Relaxed structures from a DFT study of the reaction WCl4* → WCl3* + Cl* (further dissociation; following WCl5 → WCl4* + Cl*; the grafted W is bonded to four Rh of the surface) on bare Rh(111)

They can include metastable forms and reference structures, such as a clean host or a free molecule. Learned potentials proposed many of the starting structures, and made any amorphous part.

A slab (Cl5Rh64W, net moment 2.2 μB), relaxed in r2SCAN+rVV10 with the first 32 atoms held:
70
Lattice="10.7142 0 0 -5.3571 9.2788 0 0 0 22.5" pbc="T T F"
Rh 0 1.546 6
Rh 2.679 1.546 6
Rh 5.357 1.546 6
Rh 8.036 1.546 6
Rh -1.339 3.866 6
Rh 1.339 3.866 6
Rh 4.018 3.866 6
Rh 6.696 3.866 6
Rh -2.679 6.186 6
Rh 0 6.186 6
Rh 2.679 6.186 6
Rh 5.357 6.186 6
Rh -4.018 8.506 6
Rh -1.339 8.506 6
Rh 1.339 8.506 6
Rh 4.018 8.506 6
Rh 1.339 0.773 8.187
Rh 4.018 0.773 8.187
Rh 6.696 0.773 8.187
Rh 9.375 0.773 8.187
Rh 0 3.093 8.187
Rh 2.679 3.093 8.187
Rh 5.357 3.093 8.187
Rh 8.036 3.093 8.187
Rh -1.339 5.413 8.187
Rh 1.339 5.413 8.187
Rh 4.018 5.413 8.187
Rh 6.696 5.413 8.187
Rh -2.679 7.732 8.187
Rh 0 7.732 8.187
Rh 2.679 7.732 8.187
Rh 5.357 7.732 8.187
Rh 1.336 2.325 10.333
Rh 4.02 2.322 10.335
Rh 6.698 2.318 10.328
Rh 9.372 2.319 10.33
Rh -2.676 4.641 10.33
Rh 2.669 4.649 10.322
Rh -4.018 6.958 10.337
Rh 4.007 6.963 10.335
Rh -2.676 9.273 10.332
Rh -0.003 9.274 10.328
Rh -0.012 4.642 10.375
Rh 5.368 4.638 10.361
Rh -1.328 6.956 10.355
Rh 1.323 6.962 10.362
Rh 2.667 9.275 10.401
Rh 5.341 9.268 10.354
Rh 0.038 1.541 12.485
Rh 8.044 1.542 12.505
Rh 2.675 1.553 12.491
Rh 5.314 1.561 12.478
Rh 1.361 3.834 12.487
Rh -1.315 3.868 12.507
Rh 4.011 3.86 12.496
Rh 6.655 3.894 12.524
Rh -2.694 6.219 12.485
Rh 5.366 6.18 12.489
Rh -4.003 8.512 12.489
Rh -1.37 8.528 12.489
Rh 2.721 6.145 12.551
Rh 4.057 8.517 12.568
Rh 1.332 8.564 12.596
Rh -0.022 6.176 12.666
Cl 8.017 3.08 14.373
W 1.855 6.821 14.573
Cl 3.804 8.255 14.938
Cl 0.64 8.886 14.902
Cl -0.217 5.741 15.027
Cl 2.846 5.405 16.07

A slab (Cl5Rh64W, net moment 2.3 μB), relaxed in r2SCAN+rVV10 with the first 32 atoms held:
70
Lattice="10.7142 0 0 -5.3571 9.2788 0 0 0 22.5" pbc="T T F"
Rh 0 1.546 6
Rh 2.679 1.546 6
Rh 5.357 1.546 6
Rh 8.036 1.546 6
Rh -1.339 3.866 6
Rh 1.339 3.866 6
Rh 4.018 3.866 6
Rh 6.696 3.866 6
Rh -2.679 6.186 6
Rh 0 6.186 6
Rh 2.679 6.186 6
Rh 5.357 6.186 6
Rh -4.018 8.506 6
Rh -1.339 8.506 6
Rh 1.339 8.506 6
Rh 4.018 8.506 6
Rh 1.339 0.773 8.187
Rh 4.018 0.773 8.187
Rh 6.696 0.773 8.187
Rh 9.375 0.773 8.187
Rh 0 3.093 8.187
Rh 2.679 3.093 8.187
Rh 5.357 3.093 8.187
Rh 8.036 3.093 8.187
Rh -1.339 5.413 8.187
Rh 1.339 5.413 8.187
Rh 4.018 5.413 8.187
Rh 6.696 5.413 8.187
Rh -2.679 7.732 8.187
Rh 0 7.732 8.187
Rh 2.679 7.732 8.187
Rh 5.357 7.732 8.187
Rh 1.341 2.312 10.335
Rh 4.018 2.325 10.35
Rh 6.695 2.315 10.332
Rh -2.676 4.643 10.334
Rh 0.004 4.637 10.335
Rh 2.676 4.633 10.331
Rh 5.352 4.637 10.331
Rh -1.344 6.97 10.345
Rh 4.019 6.961 10.328
Rh -0.01 9.277 10.338
Rh 2.681 9.277 10.335
Rh -1.317 2.309 10.355
Rh 1.35 6.952 10.358
Rh 6.687 6.952 10.359
Rh -5.333 9.276 10.379
Rh -2.668 9.265 10.362
Rh 2.689 1.599 12.543
Rh 5.386 1.565 12.489
Rh 8.026 1.551 12.487
Rh 4.024 3.837 12.52
Rh 6.723 3.845 12.486
Rh -1.349 3.877 12.488
Rh 1.312 3.872 12.487
Rh -2.672 6.149 12.49
Rh -0.008 6.172 12.484
Rh 2.637 6.204 12.521
Rh 5.367 6.172 12.491
Rh 1.348 8.517 12.486
Rh 3.985 8.527 12.486
Rh -0.03 1.565 12.573
Rh -4.063 8.472 12.611
Rh -1.315 8.492 12.651
Cl 3.99 5.404 14.373
W 2.637 0.511 14.569
Cl 0.411 1.487 14.931
Cl -3.901 7.733 14.925
Cl -0.72 8.533 14.988
Cl 3.366 2.047 16.09

A slab (Cl5Rh64W, net moment 2.5 μB), relaxed in r2SCAN+rVV10 with the first 32 atoms held:
70
Lattice="10.7142 0 0 -5.3571 9.2788 0 0 0 22.5" pbc="T T F"
Rh 0 1.546 6
Rh 2.679 1.546 6
Rh 5.357 1.546 6
Rh 8.036 1.546 6
Rh -1.339 3.866 6
Rh 1.339 3.866 6
Rh 4.018 3.866 6
Rh 6.696 3.866 6
Rh -2.679 6.186 6
Rh 0 6.186 6
Rh 2.679 6.186 6
Rh 5.357 6.186 6
Rh -4.018 8.506 6
Rh -1.339 8.506 6
Rh 1.339 8.506 6
Rh 4.018 8.506 6
Rh 1.339 0.773 8.187
Rh 4.018 0.773 8.187
Rh 6.696 0.773 8.187
Rh 9.375 0.773 8.187
Rh 0 3.093 8.187
Rh 2.679 3.093 8.187
Rh 5.357 3.093 8.187
Rh 8.036 3.093 8.187
Rh -1.339 5.413 8.187
Rh 1.339 5.413 8.187
Rh 4.018 5.413 8.187
Rh 6.696 5.413 8.187
Rh -2.679 7.732 8.187
Rh 0 7.732 8.187
Rh 2.679 7.732 8.187
Rh 5.357 7.732 8.187
Rh 5.347 0.004 10.336
Rh -1.336 2.317 10.332
Rh 1.334 2.312 10.328
Rh -2.679 4.645 10.329
Rh 2.681 4.636 10.324
Rh -4.012 6.967 10.343
Rh -1.35 6.966 10.327
Rh 1.335 6.967 10.328
Rh 4.023 6.962 10.324
Rh 0.011 0.001 10.351
Rh 8.034 0.018 10.364
Rh 4.003 2.298 10.373
Rh 6.679 2.307 10.356
Rh -0.013 4.635 10.36
Rh 5.373 4.629 10.363
Rh -2.697 9.277 10.364
Rh -0.002 1.549 12.484
Rh 8.049 1.51 12.521
Rh -1.302 3.895 12.516
Rh 1.344 3.901 12.478
Rh 4.012 3.901 12.486
Rh 6.672 3.894 12.52
Rh -2.666 6.183 12.483
Rh 0.017 6.186 12.496
Rh 2.676 6.192 12.485
Rh 5.337 6.181 12.485
Rh 1.351 8.483 12.49
Rh 4.004 8.492 12.484
Rh 2.669 1.605 12.599
Rh 5.36 1.551 12.559
Rh -1.292 8.464 12.553
Rh -4.048 8.487 12.66
Cl 8.073 3.117 14.368
W -2.222 9.082 14.564
Cl 5.054 1.27 14.932
Cl 1.886 1.852 14.886
Cl -4.296 7.961 15.003
Cl -1.232 7.678 16.07

A slab (Cl5Rh64W, net moment 2.3 μB), relaxed in r2SCAN+rVV10 with the first 32 atoms held:
70
Lattice="10.7142 0 0 -5.3571 9.2788 0 0 0 22.5" pbc="T T F"
Rh 0 1.546 6
Rh 2.679 1.546 6
Rh 5.357 1.546 6
Rh 8.036 1.546 6
Rh -1.339 3.866 6
Rh 1.339 3.866 6
Rh 4.018 3.866 6
Rh 6.696 3.866 6
Rh -2.679 6.186 6
Rh 0 6.186 6
Rh 2.679 6.186 6
Rh 5.357 6.186 6
Rh -4.018 8.506 6
Rh -1.339 8.506 6
Rh 1.339 8.506 6
Rh 4.018 8.506 6
Rh 1.339 0.773 8.187
Rh 4.018 0.773 8.187
Rh 6.696 0.773 8.187
Rh 9.375 0.773 8.187
Rh 0 3.093 8.187
Rh 2.679 3.093 8.187
Rh 5.357 3.093 8.187
Rh 8.036 3.093 8.187
Rh -1.339 5.413 8.187
Rh 1.339 5.413 8.187
Rh 4.018 5.413 8.187
Rh 6.696 5.413 8.187
Rh -2.679 7.732 8.187
Rh 0 7.732 8.187
Rh 2.679 7.732 8.187
Rh 5.357 7.732 8.187
Rh -1.334 2.314 10.331
Rh 1.342 2.31 10.327
Rh 0.006 4.637 10.335
Rh 2.683 4.633 10.331
Rh 5.354 4.638 10.333
Rh 8.031 4.644 10.335
Rh -1.347 6.96 10.324
Rh 4.022 6.96 10.329
Rh -5.348 9.276 10.343
Rh 2.679 9.277 10.334
Rh 4.017 2.326 10.363
Rh 6.677 2.312 10.354
Rh 1.353 6.952 10.358
Rh 6.685 6.963 10.387
Rh -2.689 9.266 10.359
Rh -0.024 9.276 10.368
Rh -0.027 1.573 12.487
Rh 8.048 1.553 12.487
Rh -1.337 3.859 12.49
Rh 1.305 3.86 12.494
Rh 4.013 3.85 12.51
Rh 6.735 3.86 12.485
Rh -2.663 6.149 12.492
Rh 0.006 6.16 12.478
Rh 2.644 6.203 12.523
Rh 5.383 6.183 12.511
Rh 1.364 8.504 12.485
Rh 4.001 8.536 12.483
Rh 2.663 1.599 12.552
Rh 5.396 1.554 12.567
Rh -1.292 8.47 12.593
Rh -4.043 8.493 12.661
Cl 4.011 5.407 14.376
W 2.8 0.514 14.57
Cl 5.044 1.413 14.938
Cl -1.447 7.666 14.883
Cl -4.585 8.612 15.006
Cl 2.115 2.106 16.06

A slab (Cl5Rh64W, net moment 2.6 μB), relaxed in r2SCAN+rVV10 with the first 32 atoms held:
70
Lattice="10.7142 0 0 -5.3571 9.2788 0 0 0 22.5" pbc="T T F"
Rh 0 1.546 6
Rh 2.679 1.546 6
Rh 5.357 1.546 6
Rh 8.036 1.546 6
Rh -1.339 3.866 6
Rh 1.339 3.866 6
Rh 4.018 3.866 6
Rh 6.696 3.866 6
Rh -2.679 6.186 6
Rh 0 6.186 6
Rh 2.679 6.186 6
Rh 5.357 6.186 6
Rh -4.018 8.506 6
Rh -1.339 8.506 6
Rh 1.339 8.506 6
Rh 4.018 8.506 6
Rh 1.339 0.773 8.187
Rh 4.018 0.773 8.187
Rh 6.696 0.773 8.187
Rh 9.375 0.773 8.187
Rh 0 3.093 8.187
Rh 2.679 3.093 8.187
Rh 5.357 3.093 8.187
Rh 8.036 3.093 8.187
Rh -1.339 5.413 8.187
Rh 1.339 5.413 8.187
Rh 4.018 5.413 8.187
Rh 6.696 5.413 8.187
Rh -2.679 7.732 8.187
Rh 0 7.732 8.187
Rh 2.679 7.732 8.187
Rh 5.357 7.732 8.187
Rh 0 0.004 10.323
Rh 8.038 0 10.334
Rh 1.341 2.313 10.326
Rh 6.693 2.318 10.333
Rh 0.004 4.64 10.334
Rh 2.682 4.635 10.328
Rh 5.358 4.638 10.337
Rh 8.031 4.643 10.334
Rh -1.345 6.967 10.34
Rh 4.022 6.961 10.332
Rh -2.672 9.275 10.348
Rh 4.042 2.318 10.384
Rh 9.368 2.307 10.36
Rh 1.353 6.972 10.389
Rh 6.69 6.952 10.355
Rh -0.012 9.275 10.353
Rh 0.001 1.557 12.506
Rh 5.352 1.573 12.524
Rh 8.083 1.574 12.517
Rh 4.006 3.833 12.522
Rh -1.328 3.873 12.49
Rh 1.313 3.857 12.49
Rh 6.725 3.882 12.486
Rh -2.676 6.157 12.484
Rh -0.004 6.163 12.488
Rh 2.65 6.191 12.521
Rh 5.389 6.204 12.522
Rh 1.345 8.476 12.523
Rh 4.036 8.517 12.491
Rh 2.662 1.585 12.561
Rh -4.072 8.492 12.56
Rh -1.335 8.472 12.662
Cl 6.775 0.806 14.371
Cl 4.01 5.415 14.374
W 2.344 0.134 14.478
Cl -1.254 8.081 15.167
Cl 2.554 2.044 15.746
Cl -4.764 8.663 15.77

A slab (Cl5Rh64W, net moment 3.3 μB), relaxed in r2SCAN+rVV10 with the first 32 atoms held:
70
Lattice="10.7142 0 0 -5.3571 9.2788 0 0 0 22.5" pbc="T T F"
Rh 0 1.546 6
Rh 2.679 1.546 6
Rh 5.357 1.546 6
Rh 8.036 1.546 6
Rh -1.339 3.866 6
Rh 1.339 3.866 6
Rh 4.018 3.866 6
Rh 6.696 3.866 6
Rh -2.679 6.186 6
Rh 0 6.186 6
Rh 2.679 6.186 6
Rh 5.357 6.186 6
Rh -4.018 8.506 6
Rh -1.339 8.506 6
Rh 1.339 8.506 6
Rh 4.018 8.506 6
Rh 1.339 0.773 8.187
Rh 4.018 0.773 8.187
Rh 6.696 0.773 8.187
Rh 9.375 0.773 8.187
Rh 0 3.093 8.187
Rh 2.679 3.093 8.187
Rh 5.357 3.093 8.187
Rh 8.036 3.093 8.187
Rh -1.339 5.413 8.187
Rh 1.339 5.413 8.187
Rh 4.018 5.413 8.187
Rh 6.696 5.413 8.187
Rh -2.679 7.732 8.187
Rh 0 7.732 8.187
Rh 2.679 7.732 8.187
Rh 5.357 7.732 8.187
Rh 8.041 0 10.329
Rh 6.695 2.318 10.327
Rh -2.681 4.642 10.331
Rh 0.005 4.635 10.33
Rh 2.678 4.633 10.326
Rh 5.355 4.64 10.335
Rh -1.348 6.967 10.335
Rh 4.02 6.963 10.33
Rh -5.349 9.276 10.339
Rh -2.68 9.274 10.349
Rh 1.342 2.305 10.353
Rh 4.04 2.322 10.377
Rh 9.377 2.299 10.375
Rh 6.685 6.95 10.352
Rh 1.352 6.971 10.385
Rh -0.019 9.272 10.354
Rh 5.354 1.576 12.514
Rh 8.058 1.576 12.506
Rh -1.339 3.883 12.485
Rh 1.305 3.883 12.488
Rh 4.023 3.855 12.525
Rh 6.724 3.886 12.482
Rh -2.682 6.168 12.482
Rh -0.011 6.167 12.479
Rh 2.642 6.196 12.521
Rh 5.382 6.191 12.526
Rh 1.337 8.476 12.518
Rh 4.017 8.5 12.482
Rh -0.027 1.554 12.571
Rh 2.706 1.648 12.582
Rh -4.092 8.446 12.618
Rh -1.343 8.472 12.597
W 2.192 0.396 14.43
Cl 6.745 0.795 14.372
Cl 3.999 5.415 14.383
Cl -0.014 1.174 14.959
Cl -1.49 8.107 14.988
Cl 2.812 1.561 16.346

A slab (Cl5Rh64W, net moment 2.9 μB), relaxed in r2SCAN+rVV10 with the first 32 atoms held:
70
Lattice="10.7142 0 0 -5.3571 9.2788 0 0 0 22.5" pbc="T T F"
Rh 0 1.546 6
Rh 2.679 1.546 6
Rh 5.357 1.546 6
Rh 8.036 1.546 6
Rh -1.339 3.866 6
Rh 1.339 3.866 6
Rh 4.018 3.866 6
Rh 6.696 3.866 6
Rh -2.679 6.186 6
Rh 0 6.186 6
Rh 2.679 6.186 6
Rh 5.357 6.186 6
Rh -4.018 8.506 6
Rh -1.339 8.506 6
Rh 1.339 8.506 6
Rh 4.018 8.506 6
Rh 1.339 0.773 8.187
Rh 4.018 0.773 8.187
Rh 6.696 0.773 8.187
Rh 9.375 0.773 8.187
Rh 0 3.093 8.187
Rh 2.679 3.093 8.187
Rh 5.357 3.093 8.187
Rh 8.036 3.093 8.187
Rh -1.339 5.413 8.187
Rh 1.339 5.413 8.187
Rh 4.018 5.413 8.187
Rh 6.696 5.413 8.187
Rh -2.679 7.732 8.187
Rh 0 7.732 8.187
Rh 2.679 7.732 8.187
Rh 5.357 7.732 8.187
Rh 5.351 0.004 10.333
Rh 8.037 0.006 10.327
Rh -1.337 2.322 10.332
Rh 1.318 2.311 10.349
Rh 0 4.638 10.333
Rh 2.68 4.634 10.325
Rh 5.354 4.635 10.328
Rh -1.346 6.95 10.308
Rh -2.676 9.276 10.328
Rh 4.017 2.323 10.375
Rh 6.698 2.308 10.384
Rh -2.681 4.663 10.365
Rh 1.353 6.955 10.354
Rh 4.022 6.978 10.355
Rh 6.692 6.957 10.36
Rh -5.332 9.272 10.364
Rh 0.01 1.589 12.523
Rh 8.012 1.572 12.518
Rh -1.336 3.904 12.491
Rh 1.306 3.874 12.494
Rh 4.018 3.859 12.512
Rh 6.718 3.858 12.485
Rh 0.015 6.166 12.491
Rh 2.642 6.198 12.521
Rh 5.37 6.183 12.494
Rh -1.234 8.425 12.54
Rh 1.346 8.484 12.481
Rh 4.01 8.505 12.509
Rh 2.648 1.637 12.572
Rh 5.378 1.55 12.604
Rh -2.667 6.181 12.557
Rh -4.028 8.509 12.579
W 3.255 0.342 14.367
Cl 9.343 0.777 14.379
Cl 4.012 5.396 14.379
Cl -3.275 7.414 14.652
Cl 5.208 1.404 15.081
Cl 2.042 0.877 16.256
